At the transition-state theory on optB88-vdW//r²SCAN+rVV10 level, the reaction O-H* + SiH3(NSi2H6) → O-SiH2(NSi2H6)* + H2 on SiOCH, modeled as methylated amorphous SiO2 with 2.8 Si-CH3 and 1.4 OH per nm² (1.45 nm² cell, gas at 10 Pa) (remark: r2SCAN+rVV10 missed its lab check on sticking probabilities; one patch of a glass that a learned potential made; the slab may have a lower form; with estimated vibrations) shows a log10 of the net rate per site in s⁻¹ at 150 °C, ignoring competing reactions of -9.4, a log10 of the net rate per site in s⁻¹ at 250 °C, ignoring competing reactions of -7.9, a log10 of the net rate per site in s⁻¹ at 350 °C, ignoring competing reactions of -6.8 and a log10 of the net rate per site in s⁻¹ at 450 °C, ignoring competing reactions of -6.0.
According to transition-state theory on optB88-vdW//r²SCAN+rVV10, the reaction aniline → NHPh* + H* (by N-H scission, with the H going to the surface's O) on Ru(0001), with a quarter layer of O in hcp hollows (2×2) (1.01 nm² cell, gas at 10 Pa) (remark: r2SCAN+rVV10 missed its lab check on sticking probabilities; the product can fall back, so it assumes a further step that takes 1 s; the saddle may be that of another motion; with estimated vibrations) has a log10 of the net rate per site in s⁻¹ at 150 °C, ignoring competing reactions of -8.7, a log10 of the net rate per site in s⁻¹ at 250 °C, ignoring competing reactions of -7.1, a log10 of the net rate per site in s⁻¹ at 350 °C, ignoring competing reactions of -7.3 and a log10 of the net rate per site in s⁻¹ at 450 °C, ignoring competing reactions of -8.2.
According to transition-state theory on optB88-vdW//r²SCAN+rVV10, the reaction O-H* + Mo(NtBu)2(NMe2)2 → O-Mo(NtBu)2(NMe2)* + HNMe2 (Mo(NtBu)2(NMe2)2 = bis(tert-butylimido)bis(dimethylamido)molybdenum) at a full inhibitor layer of ethanol (bound by EtOH + OH* → C2H5O* + H2O; 5.4 per nm²) on amorphous Al2O3 surface bearing 7.2 OH groups per nm² (1.11 nm² cell, gas at 10 Pa) (remark: not checked against measurements; a surface atom is drawn up, over an unknown barrier; an unconfirmed saddle; crowded by its periodic images; one patch of a glass that a learned potential made; the separated products may be too high; the slab has a lower form; with estimated vibrations) has a log10 of the net rate per site in s⁻¹ at 150 °C, ignoring competing reactions of -24.0, a log10 of the net rate per site in s⁻¹ at 250 °C, ignoring competing reactions of -20.5 and a log10 of the net rate per site in s⁻¹ at 350 °C, ignoring competing reactions of -18.1.
At the transition-state theory on rev-vdW-DF2//r²SCAN+rVV10 level, the reaction O-H* + MoCl5 → O-MoCl4* + HCl at a full inhibitor layer of butanethiol (bound by BuSH + OH* → C4H9S* + H2O; 3.3 per nm²), less one molecule per cell, on amorphous HfO2 with 6.7 OH per nm² (1.19 nm² cell, gas at 10 Pa) (remark: not checked against measurements; one patch of a glass that a learned potential made; with estimated vibrations) shows a log10 of the net rate per site in s⁻¹ at 250 °C, ignoring competing reactions of 4.1.